With HSE06+D3(BJ)//r²SCAN+rVV10, we obtain for a 2-atom Pd cluster on monolayer 1T-SnS2 (lowest form found, unreacted with the surface) (remark: the same calculation in r2SCAN+rVV10 missed its lab check; rests on an intact structure that is metastable against reacting with the surface; the flat form isn't level) an average adatom–adatom binding energy per atom of the cluster, isolated-adatom reference (positive = attractive) of -0.37 eV, an energy to remove one atom from the cluster as an isolated adatom of -0.74 eV and a mean adsorption energy per atom relative to free atoms (positive = exothermic) of 2.74 eV.

With RPBE, we obtain for Fe_4 cluster adsorbed on Ta(110) (most stable structure located, not reacted with the substrate) (remark: the same calculation in r2SCAN+rVV10 missed its lab check) an average adatom–adatom binding energy per atom of the cluster, isolated-adatom reference (positive = attractive) of 0.12 eV, an energy to remove one atom from the cluster as an isolated adatom of 0.21 eV, an E_form per atom (vs. bulk metal) of 0.17 eV, a mean adsorption energy per atom relative to free atoms (positive = exothermic) of 4.10 eV and an E_2 + E_2 − EN (adsorbed clusters, N the total number of atoms) of 0.32 eV.

Calculations on a supported Bi_3 cluster on a single layer of MoTe₂ (most stable structure located, not reacted with the substrate) with r²SCAN+rVV10 (remark: this method missed its lab check) yield an average adatom–adatom binding energy per atom of the cluster, isolated-adatom reference (positive = attractive) of 1.36 eV, an energy to remove one atom from the cluster as an isolated adatom of 2.12 eV and a mean adsorption energy per atom relative to free atoms (positive = exothermic) of 1.73 eV.

With rev-vdW-DF2, we obtain for a 4-atom Ir cluster on CH₃-terminated Si(111), with one CH₃ per top-layer Si atom (most stable structure located, not reacted with the substrate) (remark: the same calculation in r2SCAN+rVV10 missed its lab check; may include a change of the surface itself; an atom lies within the surface; includes the cost of raising sunken adatoms to the surface; rests on an intact structure that is metastable against reacting with the surface) an average adatom–adatom binding energy per atom of the cluster, isolated-adatom reference (positive = attractive) of -1.74 eV and an energy to remove one atom from the cluster as an isolated adatom of -0.08 eV.

With rev-vdW-DF2, we obtain for a 4-atom Rh cluster on the hydroxylated m-HfO₂ (-111) surface, with terminal and bridging OH coverages of 2.3 and 2.3 nm⁻² (most stable structure located, not reacted with the substrate) (remark: the same calculation in r2SCAN+rVV10 missed its lab check; may include a change of the surface itself; rests on an intact structure that is metastable against reacting with the surface) an average adatom–adatom binding energy per atom of the cluster, isolated-adatom reference (positive = attractive) of 0.78 eV and an energy to remove one atom from the cluster as an isolated adatom of 2.03 eV.

With HSE06+D3(BJ)//r²SCAN+rVV10, we obtain for a 6-atom Nb cluster on β-Si₃N₄(10-10) with 4.5 NH₂ and 4.5 NH per nm² (most stable structure located, not reacted with the substrate) (remark: the same calculation in r2SCAN+rVV10 missed its lab check; rests on an intact structure that is metastable against reacting with the surface) an average adatom–adatom binding energy per atom of the cluster, isolated-adatom reference (positive = attractive) of 2.52 eV, a mean adsorption energy per atom relative to free atoms (positive = exothermic) of 4.33 eV and an E_4 + E_2 − EN (adsorbed clusters, N the total number of atoms) of 4.62 eV.

Calculations on Zn_6 on ML 1T-PtSe₂ (most stable structure located, not reacted with the substrate) with DFT-PBEsol (remark: the same calculation in r2SCAN+rVV10 missed its lab check; a larger cell may hold a lower, longer shape; the flat form isn't level) yield an average adatom–adatom binding energy per atom of the cluster, isolated-adatom reference (positive = attractive) of 0.34 eV, an energy to remove one atom from the cluster as an isolated adatom of 0.45 eV, an E_form per atom (vs. bulk metal) of 0.87 eV, a mean adsorption energy per atom relative to free atoms (positive = exothermic) of 0.71 eV, an E_4 + E_2 − EN (adsorbed clusters, N the total number of atoms) of 0.82 eV and an E_3 + E_3 − EN (adsorbed clusters, N the total number of atoms) of 1.00 eV.

With RPBE, we obtain for Zn_4 cluster on the clean TaC(100) surface (most stable structure located, not reacted with the substrate) (remark: the same calculation in r2SCAN+rVV10 missed its lab check) an average adatom–adatom binding energy per atom of the cluster, isolated-adatom reference (positive = attractive) of 0.31 eV, an energy to remove one atom from the cluster as an isolated adatom of 0.58 eV, an E_form per atom (vs. bulk metal) of 0.34 eV, a mean adsorption energy per atom relative to free atoms (positive = exothermic) of 0.40 eV and an E_2 + E_2 − EN (adsorbed clusters, N the total number of atoms) of 0.52 eV.

Calculations on Sb_6 on ML 1T-HfS₂ (most stable structure located, not reacted with the substrate) with rev-vdW-DF2 (remark: the same calculation in r2SCAN+rVV10 missed its lab check) yield an average adatom–adatom binding energy per atom of the cluster, isolated-adatom reference (positive = attractive) of 1.73 eV, an energy to remove one atom from the cluster as an isolated adatom of 1.65 eV, a mean adsorption energy per atom relative to free atoms (positive = exothermic) of 2.52 eV, an E_4 + E_2 − EN (adsorbed clusters, N the total number of atoms) of 1.16 eV and an E_3 + E_3 − EN (adsorbed clusters, N the total number of atoms) of 1.19 eV.

Calculations on a 2-atom zinc cluster on the bare (001) face of β-Mo₂N (most stable structure located, not reacted with the substrate) with DFT-PBEsol (remark: the same calculation in r2SCAN+rVV10 missed its lab check) yield an average adatom–adatom binding energy per atom of the cluster, isolated-adatom reference (positive = attractive) of -0.26 eV, an energy to remove one atom from the cluster as an isolated adatom of -0.52 eV, an E_form per atom (vs. bulk metal) of 0.06 eV and a mean adsorption energy per atom relative to free atoms (positive = exothermic) of 1.52 eV.

Calculations on Mg_3 cluster adsorbed on Mo(110) (most stable structure located, not reacted with the substrate) with RPBE (remark: the same calculation in r2SCAN+rVV10 missed its lab check) yield an average adatom–adatom binding energy per atom of the cluster, isolated-adatom reference (positive = attractive) of 0.08 eV, an energy to remove one atom from the cluster as an isolated adatom of 0.14 eV, an E_form per atom (vs. bulk metal) of -0.44 eV and a mean adsorption energy per atom relative to free atoms (positive = exothermic) of 1.77 eV.

Calculations on the Ta_3 cluster on α-cristobalite SiO₂(101) (2.4 OSiMe3/nm², 2.4 OH/nm²) (most stable structure located, not reacted with the substrate) with rev-vdW-DF2 (remark: the same calculation in r2SCAN+rVV10 missed its lab check; an atom lies within the surface; rests on an intact structure that is metastable against reacting with the surface) yield an average adatom–adatom binding energy per atom of the cluster, isolated-adatom reference (positive = attractive) of 3.41 eV, an E_form per atom (vs. bulk metal) of 4.18 eV and a mean adsorption energy per atom relative to free atoms (positive = exothermic) of 4.08 eV.

With r²SCAN+rVV10, we obtain for Fe_3 cluster on the clean ZrN(100) surface (most stable structure located, not reacted with the substrate) (remark: this method missed its lab check; its magnetic state differs between methods) an average adatom–adatom binding energy per atom of the cluster, isolated-adatom reference (positive = attractive) of 0.19 eV, an energy to remove one atom from the cluster as an isolated adatom of 0.45 eV, an E_form per atom (vs. bulk metal) of 1.57 eV and a mean adsorption energy per atom relative to free atoms (positive = exothermic) of 3.31 eV.

With HSE06+D3(BJ)//r²SCAN+rVV10, we obtain for Bi_2 on α-Al₂O₃(0001) with 15.3 μ-OH per nm² (hydroxylated surface) (most stable structure located, not reacted with the substrate) (remark: the same calculation in r2SCAN+rVV10 missed its lab check; the flat form isn't level) an average adatom–adatom binding energy per atom of the cluster, isolated-adatom reference (positive = attractive) of 1.11 eV, an energy to remove one atom from the cluster as an isolated adatom of 2.22 eV and a mean adsorption energy per atom relative to free atoms (positive = exothermic) of 1.61 eV.

Calculations on Sn_3 cluster adsorbed on Ag(111) (most stable structure located, not reacted with the substrate) with r²SCAN+rVV10 (remark: this method missed its lab check) yield an average adatom–adatom binding energy per atom of the cluster, isolated-adatom reference (positive = attractive) of 0.57 eV, an energy to remove one atom from the cluster as an isolated adatom of 0.96 eV and a mean adsorption energy per atom relative to free atoms (positive = exothermic) of 3.53 eV.

With DFT-PBEsol, we obtain for a 6-atom Nb cluster on Rh(111) (lowest form found, unreacted with the surface) (remark: the same calculation in r2SCAN+rVV10 missed its lab check) an average adatom–adatom binding energy per atom of the cluster, isolated-adatom reference (positive = attractive) of -0.23 eV, an energy to remove one atom from the cluster as an isolated adatom of -0.12 eV, an E_form per atom (vs. bulk metal) of 0.26 eV, an E_4 + E_2 − EN (adsorbed clusters, N the total number of atoms) of 0.18 eV and an E_3 + E_3 − EN (adsorbed clusters, N the total number of atoms) of 0.05 eV.